DFT results

Q: What does N12 give for InNiMg<sub>5</sub> in P4/mmm (+0.75% biaxial strain in the (001) plane) (remark: doubtful)?
A: The E<sub>strain</sub> is 0.241 meV per atom.